1. AlBN2 [C2/m]: rev-vdW-DF2 heat of formation -0.94 eV/atom
2. Sc3GaO6 [R3]: DFT (PBEsol) effective mass of electrons 0.74 m0